r2SCAN meta-GGA predicts that a Σ3(110) twist grain boundary in Mo with S substituted at both the loose site and the tight site has an E$_{seg}$ per defect of -1.38 eV, a specific grain-boundary energy of -1.39 J m⁻², a GB excess volume of 1.21 Å and a resistance-area product of 1.006 fΩ m².
r2SCAN meta-GGA gives As for Si in plane 2 (site 1, with 4 Si as neighbours) at a contact of amorphous Ti0.50Si0.50 on Si, sample 14 a dopant-induced volume change ΔV of 2.49 Å3, an E$_{res}$ after dopant removal of 0.00060 eV and an unsigned residual change in volume following dopant removal of 0.013 Å3.
HSE06 (our DFT code, on a learned potential's structure, coarse mesh) predicts that the Mo Σ13(510) GB with substitutional C at the small-volume site has an E$_{seg}$ per defect of -1.57 eV and a specific grain-boundary energy of 1.17 J m⁻².
HSE06 + spin-orbit coupling gives P substituting for Si in the film (site 23, 7 Ti and 2 Si neighbors) of the amorphous Ti$_{0.50}$Si$_{0.50}$/Si contact (wide sample 7) a segregation energy relative to the bulk of -0.7 eV and a change in electron Schottky barrier height of -0.004 eV.
HSE06 (our DFT code, on a learned potential's structure, coarse mesh) predicts that a (11-23) grain boundary in Ru, second form, with its roomy atom taken out and its tight atom taken out has an E$_{seg}$ per defect of -1.73 eV and a specific grain-boundary energy of 3.886 J m⁻².
HSE06 + spin-orbit coupling predicts that S in a void of the film (site 3, with 1 Ti and 4 Si as neighbours) at a contact of amorphous Ti0.50Si0.50 on Si, sample 6 has a segregation energy relative to the bulk of -1.88 eV and a change in electron Schottky barrier height of 0.023 eV.
RPA (VASP, free layers: 2, k points: 12, layers: 4) predicts that O$_{ads}$ on Pd(111) covered with one monolayer of Pt has a differential O adsorption energy from 1/2 to 1 ML of 0.69 eV.
a tunnelling model on HSE06 + spin-orbit coupling predicts that the sulfur dopant occupying the silicon position next to 3 Ge and 1 Si (site 1) within amorphous Ti$_{0.50}$(Si,Ge)0.50 in contact with Si$_{0.5}$Ge$_{0.5}$ (wide sample 1) has a base-10 logarithm of the contact resistivity in Ω·cm² of -8.87.